Computed values

CsClF6 [R-3, #148], +1.6% biaxial strain parallel to (0001) by r2SCAN => frequency of the lowest Γ-point optical mode (negative values denote imaginary frequencies) 51.46 cm^-1, mean high-frequency relative permittivity 2.372, long-wavelength index of refraction (isotropic average) 1.540, optical birefringence (extraordinary minus ordinary) 0.022
zirconium titanium lead phosphide (Zr2Ti2PbP) [I4mm, #107] by r2SCAN => frequency of the lowest Γ-point optical mode (negative values denote imaginary frequencies) 99.39 cm^-1
zirconium vanadium carbide (Zr2VC3) [P4/mmm, #123] by PBEsol => frequency of the lowest Γ-point optical mode (negative values denote imaginary frequencies) 93.92 cm^-1
lanthanum zirconium tantalum germanide (La2ZrTaGe2) [Immm, #71] by HSE06 => frequency of the lowest Γ-point optical mode (negative values denote imaginary frequencies) 78.08 cm^-1
PdNO2Cl6 [Cmmm, #65], under an applied pressure of 1.5 GPa by HSE06+D3(BJ) => frequency of the lowest Γ-point optical mode (negative values denote imaginary frequencies) -140.2 cm^-1
Sn3CuO4 [Amm2] by rVV10 => frequency of the lowest Γ-point optical mode (negative values denote imaginary frequencies) 64.44 cm^-1
Ca2TaNO3 [Cmcm, #63], in the unit cell of Sr2TaNO3 by SevenNet-0 (machine-learned potential) => frequency of the lowest Γ-point optical mode (negative values denote imaginary frequencies) -146.1 cm^-1
TiPt2 [Immm] by HSEsol => frequency of the lowest Γ-point optical mode (negative values denote imaginary frequencies) 95.84 cm^-1
TiAl3-type VPd3, +2% biaxial strain parallel to (001) by vdW-DF2 => frequency of the lowest Γ-point optical mode (negative values denote imaginary frequencies) 104.4 cm^-1
magnesium oxide (MgO2) [Pa-3, #205], [001] axis strained uniaxially by -1.5% by HSE06 => frequency of the lowest Γ-point optical mode (negative values denote imaginary frequencies) 226.0 cm^-1
Pd-Cu-Sn compound Pd2CuSn4 [R-3m, #166], -0.8% biaxial strain parallel to (10-10) by r2SCAN => frequency of the lowest Γ-point optical mode (negative values denote imaginary frequencies) 50.30 cm^-1
Cs2AgInCl6 double perovskite [Fm-3m] by HSE06 => frequency of the lowest Γ-point optical mode (negative values denote imaginary frequencies) 33.59 cm^-1
Ga3Al4P6Bi [R3m] by PBEsol => frequency of the lowest Γ-point optical mode (negative values denote imaginary frequencies) 24.47 cm^-1
Ca-La-Pd-Ag compound CaLaPdAg [F-43m, #216] by HSE06 => frequency of the lowest Γ-point optical mode (negative values denote imaginary frequencies) 46.33 cm^-1
rubidium sodium beryllium phosphide (RbNaBe2P2) [P4mm, #99] by PBEsol => frequency of the lowest Γ-point optical mode (negative values denote imaginary frequencies) 95.22 cm^-1
tetragonal PtS, [100] axis strained uniaxially by -1% by PBEsol0+SOC => frequency of the lowest Γ-point optical mode (negative values denote imaginary frequencies) 115.5 cm^-1
Rb2HOCl [P21/m, #11] by MACE-MPA-0 (machine-learned potential) => frequency of the lowest Γ-point optical mode (negative values denote imaginary frequencies) 41.60 cm^-1
K2Ca2PAs [P4mm, #99] by PBEsol => frequency of the lowest Γ-point optical mode (negative values denote imaginary frequencies) 50.02 cm^-1, mean high-frequency relative permittivity 5.740, long-wavelength index of refraction (isotropic average) 2.396
Fe-Pd-Pt compound FePdPt2 [P4/mmm, #123], [110] axis strained uniaxially by -1.5% by r2SCAN => frequency of the lowest Γ-point optical mode (negative values denote imaginary frequencies) 100.0 cm^-1
FeGeN2 [P63/mmc] by PBEsol => frequency of the lowest Γ-point optical mode (negative values denote imaginary frequencies) 66.70 cm^-1
silver indium antimonide (AgIn2Sb) [Cm, #8] by PBEsol => frequency of the lowest Γ-point optical mode (negative values denote imaginary frequencies) 16.49 cm^-1
Si2N2O [Cmc21], -1.5% uniaxial strain along [001] by r2SCAN => frequency of the lowest Γ-point optical mode (negative values denote imaginary frequencies) 194.8 cm^-1, isotropic average of the lattice thermal conductivity tensor at 300 K 95.09 W/m·K, direction-averaged lattice contribution to the thermal conductivity at 300 K with every element isotopically pure 96.73 W/m·K
Hg5SeTe4 [R3m] by r2SCAN => frequency of the lowest Γ-point optical mode (negative values denote imaginary frequencies) 15.22 cm^-1, isotropic average of the lattice thermal conductivity tensor at 300 K 0.699 W/m·K, phonon thermal conductivity perpendicular to the c-axis at 300 K 0.749 W/m·K, direction-averaged lattice contribution to the thermal conductivity at 300 K with every element isotopically pure 0.699 W/m·K; vs experiment: HgTe0.8Se0.2 (alloy, zincblende, F-43m): thermal conductivity 0.66 W/(m K) (polycrystal, 293 K, lattice part)
Ti-Ta compound Ti2Ta3 [C2/m, #12] by PBEsol => frequency of the lowest Γ-point optical mode (negative values denote imaginary frequencies) 58.62 cm^-1